DFT results

ZnCsSbTe3 (Cmcm, orthorhombic) / HSE06 / calculated direct gap E_g^dir 0.45 eV / bandgap calculated with spin–orbit coupling (SOC) 0.11 eV / calculated min. direct gap (incl. SOC) 0.40 eV
V2GaLaO8 (P-3m1, trigonal) / r2SCAN / magnitude of C_Q(Ga) 9.67 MHz / highest zero-field quadrupole resonance frequency of the Ga nuclei 4.84 MHz / V-site V_zz 2.35 ×10²¹ V/m² / asymmetry parameter of the electric field gradient at V 0.00 / magnitude of C_Q(V) 2.96 MHz / highest zero-field quadrupole resonance frequency of the V nuclei 0.634 MHz
Li2YNpS4 (P2/m) / r2SCAN / E above hull 22 meV per atom / energy of cohesion 4.94 eV per atom / density 4.60 g/cm^3 / heat of formation with spin-orbit effects included -1.980 eV per atom
Pt6AuGa (P4/mmm) / r2SCAN / orbital-resolved DOS at E_F for Pt 5d (eV⁻¹ per Pt atom) 1.10 / orbital-resolved DOS at E_F for Au 5d (eV⁻¹ per Au atom) 0.34 / orbital-resolved DOS at E_F for Ga 4s (eV⁻¹ per Ga atom) 0.23 / orbital-resolved DOS at E_F for Ga 4p (eV⁻¹ per Ga atom) 0.12
AgC4N3 (Ima2, orthorhombic) / r2SCAN+rVV10 / Ag 4d orbital occupancy per atom 9.8 / VBM-referenced center of mass of the occupied Ag 4d partial DOS -1.81 eV / C 2p orbital occupancy per atom 2.5 / VBM-referenced center of mass of the occupied C 2p partial DOS -5.85 eV / N 2p orbital occupancy per atom 3.6 / VBM-referenced center of mass of the occupied N 2p partial DOS -4.41 eV
SrCaZnP2 (Cmc21) / r2SCAN / nearest-neighbour Zn–P distance 2.37 angstrom / nearest-neighbour Ca–P distance 2.95 angstrom / nearest-neighbour Sr–P distance 3.03 angstrom
BaPd4In2Sn (R-3m) / r2SCAN / bandgap calculated with spin–orbit coupling (SOC) 0.00 eV
Bi3ScBa3 (P2_1/c, monoclinic) / r2SCAN+rVV10 / Sc-site V_zz 2.31 ×10²¹ V/m² / asymmetry parameter of the electric field gradient at Sc 0.20 / magnitude of C_Q(Sc) 12.3 MHz / highest zero-field quadrupole resonance frequency of the Sc nuclei 2.62 MHz
quadruple perovskite Ru4Cu3LaO12 / r2SCAN / log-log slope of magnetic moment versus volume 1.09 / incompressibility K 234 GPa
NiY2 (Pnma, orthorhombic) / r2SCAN / nearest-neighbour Y–Ni distance 2.64 angstrom
Cu4Co3Zr2 (Fmmm, orthorhombic) / r2SCAN / orbital-resolved DOS at E_F for Zr 4d (eV⁻¹ per Zr atom) 0.79 / orbital-resolved DOS at E_F for Co 3d (eV⁻¹ per Co atom) 0.65 / orbital-resolved DOS at E_F for Cu 3d (eV⁻¹ per Cu atom) 0.093
Al3AuCa3 (C2/m, monoclinic) / r2SCAN / electronic density of states at the Fermi level N(E_F) 0.64 per eV per atom
PtAsP (P2_1/c, monoclinic) / r2SCAN / volume 17.3 Å³/atom
Ca2P2O7 (C2/m, monoclinic) / r2SCAN / E above hull 21 meV per atom / energy of cohesion 5.78 eV per atom / density 2.94 g/cm^3; vs observed: Ca2P2O7 (phase not stated): density = 3.09 g/cm³ (288 to 298 K)
6H-SrIrO3 (C2/c) / r2SCAN / mean Bader effective charge Q_B of Sr 1.64 e / mean Bader effective charge Q_B of Ir 1.69 e / mean Bader effective charge Q_B of O -1.11 e
Nb2S (C2/m, monoclinic) / r2SCAN / C11 210 GPa / C12 87.3 GPa / C13 92.3 GPa / C22 267 GPa / C23 96.3 GPa / C33 234 GPa
TiTa3O6 (R-3) / r2SCAN+U / bandgap pressure coefficient α_P 3.8 meV/GPa / calculated band-gap deformation potential dE_g/d ln V -0.64 eV / calculated a_V (lowest direct gap) -1.33 eV / incompressibility K 171 GPa
Ga5YLa4 (P4/mmm, tetragonal) / r2SCAN / interband ε_2 at 0.5 eV 18 / interband ε_2 at 0.75 eV 32 / interband ε_2 at 1 eV 46 / interband ε_2 at 1.25 eV 47 / interband ε_2 at 1.5 eV 38 / interband ε_2 at 2 eV 25
Pu2CaTl3S6 (C2/m, monoclinic) / r2SCAN+rVV10 / E above hull 3 meV per atom / energy of cohesion 4.43 eV per atom / density 7.00 g/cm^3 / heat of formation with spin-orbit effects included -1.467 eV per atom
PuY3Tl4Se8 (R-3m, rhombohedral) / r2SCAN+rVV10 / mean Bader effective charge Q_B of Tl 0.57 e / mean Bader effective charge Q_B of Y 1.95 e / mean Bader effective charge Q_B of Pu 1.71 e / mean Bader effective charge Q_B of Se -1.23 e
Sr2Ag5Ga3 (P-4m2) / r2SCAN / λ at the reflectance dip 720 nm / minimum reflectance of the dip 64 %
CaLa7Y4 (P-1) / r2SCAN / electron count per formula unit in the interstitial region 0.04
In2MgSe4 (R-3m, rhombohedral) / r2SCAN+rVV10 / bulk elastic modulus 34 GPa
TlFeTiS3 (P-1) / r2SCAN / density of states effective mass for electrons 2.8 m0 / conduction-band effective DOS at room temperature 1.2e+20 cm^-3 / spacing of the two lowest conduction bands in the spin channel of the CBM 0.07 eV / hole effective mass 6.3 m0 / hole DOS effective mass 5.6 m0 / effective DOS N_v (T = 300 K) 3.3e+20 cm^-3
WP (P-6m2, hexagonal) / r2SCAN / interband ε_2 at 3 eV 15 / interband ε_2 at 5 eV 13
Sn2Pd2Mg3 (C2/m, monoclinic) / r2SCAN / nearest-neighbour Pd–Sn distance 2.67 angstrom / nearest-neighbour Mg–Pd distance 2.72 angstrom
B2 AuSc / r2SCAN / unscreened free-carrier plasma energy ħω_p 5.91 eV / lowest plasmon energy 11.99 eV / Q_LSP (−ε′/ε″) at 633 nm 0.53 / solar absorptivity of the opaque material 41 % / visible light transmittance of a 10 nm film 61 % / ⟨ε_2^inter⟩ (800–2500 nm) 17
Ga2Rh8V (C2/m, monoclinic) / r2SCAN / plasma energy 2.89 eV / v_F,rms 2.33 ×10⁵ m/s / ρ_0λ product 15.5 ×10⁻¹⁶ Ω m² / minimum unscreened plasma frequency 2.57 eV / ω_p,max 3.10 eV / ρ × λ (best axis) 14.2 ×10⁻¹⁶ Ω m²
MnFe6Co (R-3m) / r2SCAN / shear modulus 90.9 GPa / Young's modulus 231 GPa / Poisson's ratio 0.27 / density 7.78 g/cm^3 / incompressibility K 166 GPa / universal anisotropy factor A_U 1.2
AlZn3Sr (I4mm, tetragonal) / r2SCAN / ratio of absorption cross-section to particle volume for a small sphere suspended in water at wavelengths of 400 to 700 nm 22 μm²/μm³ / ratio of absorption cross-section to particle volume for a small sphere suspended in water at wavelengths of 700 to 1350 nm 4.6 μm²/μm³
PtNi (P1, triclinic) / r2SCAN / electronic density of states at the Fermi level N(E_F) 0.84 per eV per atom
Zn5Au7La (Imm2, orthorhombic) / r2SCAN / average Bader volume of La 20.0 Å³ / average Bader volume of Au 20.9 Å³ / average Bader volume of Zn 12.2 Å³